{"compound": "GaAs (F-43m) with Hf replacing 1.56% of the Ga atoms (3.4×10²⁰ cm⁻³)", "system": "periodic dopants in the neutral charge state, lattice vectors of the r2SCAN-relaxed undoped host, spin-orbit effects omitted", "method": "r²SCAN", "remark": "not checked against measurements; dopant states pin the Fermi level, so the carrier count is an estimate", "minority-channel Hf d-level centroid in the conduction band, E − E_VBM [eV]": 1.76, "E − E_V at the bottom of the minority-spin Hf d conduction-band level [eV]": 1.59, "top of the minority-spin Hf d level in the conduction band above the valence band edge [eV]": 1.91, "occupation of the minority-spin Hf d state in the CB [%]": 0.0, "Hf character of the minority-spin Hf d resonance in the conduction band [%]": 45}